Computed values

- substitutional N on an As site near the Al2O3/In0.5Ga0.5As(001) interface with As-terminated In0.5Ga0.5As, d = 3.8 Å into In0.5Ga0.5As, interface 1: upper As-term. In0.5Ga0.5As(001)/Al2O3: HSE06 hybrid DFT (remark: one site in one model; shallow levels aren't counted) stable charge across the gap of In0.5Ga0.5As 0.00 e